Simulation summary

compound & symmetry & case & method & remark & result \\
\hline
orthorhombic RhSn$_{3}$ intermetallic & Cmce, #64 & - & r2SCAN+rVV10 & - & rigidity modulus 51 GPa; Young's modulus 130 GPa \\
Ca2Zr7O16 & C2/m & - & r²SCAN & without LO-TO splitting & maximum zone-center phonon frequency (no LO-TO splitting) 782 cm-1 \\
orthorhombic YZn$_{2}$Ga intermetallic & Cmcm, #63 & (100) surface & r²SCAN & - & vacuum work function 3.79 eV \\
triclinic CsInTeO$_{3}$BrCl & P$\bar{1}$, #2 & temperature: 300 & r²SCAN & - & κ$_{L}$ along c at 300 K (r2SCAN-BTE) 0.35 W/(m·K) \\
MgAl2Ti3O10 & Amm2 & - & r²SCAN & - & static dielectric constant κ 19.2 \\
cubic thorium osmium antimonide (ThOs$_{4}$Sb$_{12}$) & Im$\bar{3}$, #204 & - & r²SCAN & - & ΔE$_{f}$ -0.22 eV/atom \\
monoclinic WBiO$_{4}$F & P2$_{1}$/c, #14 & - & r2SCAN+rVV10 & - & rigidity modulus 30 GPa; Young's modulus 79 GPa \\
SnO & Pmn21 & - & r2SCAN+rVV10 & - & rigidity modulus 15 GPa; Young's modulus 37 GPa \\
monoclinic HfTeO$_{5}$ & C2/c, #15 & (001) surface & r²SCAN & - & γ$_{surf}$ 1.21 J m-2 \\
orthorhombic vanadium tungsten oxide (V$_{2}$W$_{2}$O$_{11}$) & P2$_{1}$2$_{1}$2$_{1}$, #19 & - & r2SCAN+U & - & K$_{0}$ 47 GPa \\
Pt2Mo-type Ni$_{2}$Mo & Immm, #71 & spin-orbit: if heavy & r²SCAN & - & phonon-limited resistivity at 300 K along the most conductive direction (r2SCAN, with any spin-orbit correction) 11.52 μΩ·cm; maximum-to-minimum directional resistivity ratio from r2SCAN with any spin-orbit coupling correction 2.22; r2SCAN Ziman electron-phonon resistivity at 77 K, SOC-corrected where applicable 1.89 μΩ·cm; r2SCAN phonon-limited temperature coefficient of resistivity α at 300 K with any correction for spin-orbit coupling 0.377 % per K; τ$_{Drude}$ (300 K, r2SCAN, SOC-corrected where applicable) 10.4 fs; ħω_p (r2SCAN, incl. any SOC correction) 5.43 eV \\
GaGeNbO6 & I-4 & - & r²SCAN & - & K$_{0}$ 207 GPa \\
monoclinic calcium gold phosphide (Ca$_{2}$AuP) & P2$_{1}$/m, #11 & temperature: 300 & r²SCAN & - & κ$_{L}$ along c at 300 K (r2SCAN-BTE) 2.31 W/(m·K) \\
Heusler AlPt$_{2}$Sc & - & - & r²SCAN & - & ρ 12.00 g/cm³; energy above the convex hull of competing phases 81 meV/atom; E$_{coh}$ 5.92 eV/atom; N(E$_{F}$) 0.42 per eV per atom \\
triclinic In$_{3}$GeP$_{3}$F$_{19}$Cl & P1, #1 & - & r²SCAN & - & volume 16.9 Å³ per atom \\
orthorhombic barium copper telluride (BaCu$_{4}$Te$_{2}$) & Cmmm, #65 & - & GGA-PBEsol & - & calculated electronic band gap 0.00 eV \\